When a single W adatom on W(110) with Ta in a quarter of its top layer is calculated with r2SCAN+rVV10 (remark: the added element's arrangement is assumed), the shortest distance to an W atom at the most stable adsorption site is 2.46 Å, the Δz from the clean surface's topmost atom, at the most stable binding site is 1.74 Å, the atoms-in-molecules (AIM) charge at the lowest-energy site is -0.28 e and the size of the adatom's Hirshfeld spin moment at its lowest-energy binding site is 0.00 Bohr magnetons.